First-principles data

According to HSE06@PBE, InAlO3 (space group R3) (+1.5% biaxial strain in the (0001) plane) has a calculated smallest direct gap of 3.926 eV.
According to PBE0, Ga4AlAs4Sb (space group Imm2) (-1.2% uniaxial strain along [001]) has a calculated smallest direct gap of 1.389 eV.